DFT results

We ran DFT (r2SCAN) on Pt2AuZn4 (Cmmm) and found that its worst-axis resistivity scaling figure of merit ρ_0 × λ is 31.0 ×10⁻¹⁶ Ω m².

When monoclinic Cr5Te8 is calculated with r2SCAN+rVV10, the worst-axis resistivity scaling figure of merit ρ_0 × λ is 48.0 ×10⁻¹⁶ Ω m² and the spin polarisation of the current is 31 %.

When Ag5BiSe6 (C2/m) is calculated with DFT (r2SCAN), the worst-axis resistivity scaling figure of merit ρ_0 × λ is 59.5 ×10⁻¹⁶ Ω m².

We ran DFT (r2SCAN) on Ca5Mg2Ga2 (Cmce) and found that its worst-axis resistivity scaling figure of merit ρ_0 × λ is 27.5 ×10⁻¹⁶ Ω m².

We ran DFT (r2SCAN) on Sc2CoNiAl (Imm2) and found that its worst-axis resistivity scaling figure of merit ρ_0 × λ is 25.8 ×10⁻¹⁶ Ω m².

When theta-CuAl2 (I4/mcm) is calculated with DFT (r2SCAN), the worst-axis resistivity scaling figure of merit ρ_0 × λ is 8.49 ×10⁻¹⁶ Ω m².

When Au4In2Sn (R-3m) is calculated with DFT (r2SCAN), the worst-axis resistivity scaling figure of merit ρ_0 × λ is 13.9 ×10⁻¹⁶ Ω m².

We ran DFT (r2SCAN) on Ta12Sn3Sb (Pmmm) and found that its worst-axis resistivity scaling figure of merit ρ_0 × λ is 14.9 ×10⁻¹⁶ Ω m².